MgZrNi2 (Fm-3m), +1.5% shear strain between [001] and [110]
functional: r2SCAN meta-GGA
wavenumber of the lowest-lying optical phonon at the Brillouin zone centre (negative if imaginary): 113.6 cm⁻¹